Computed values

r²SCAN predicts that KMnF2Cl2 [P4/mmm] has a formation energy of -2.33 eV per atom.